Calculated properties

Calculations on a (0001) thin film of AuAg<sub>3</sub> (approximately 10 Å thick, with Cu on the outermost Ag sites) with PBE (remark: doubtful) yield a density of states within about 0.2 eV of the Fermi energy of 0.249 states/eV per atom.
Calculations on neutral interstitial O in YCdInO<sub>4</sub> in R3m (28-atom host supercell, chemical potentials taken from the elemental phases) with RPBE (remark: doubtful: it includes the strain energy of another functional's geometry) yield a defect formation energy of 1.56 eV.